r2SCAN run on Sn at the (10-12)[1-210] symmetric tilt grain boundary in hcp Ru, substituting for Ru, 1.46 solute atoms per nm² finished: shortest Sn-Ru distance = 2.65 Å, Bader charge of the Sn solute = 0.61 e, expansion normal to the boundary, relative to the clean one = 0.07 Å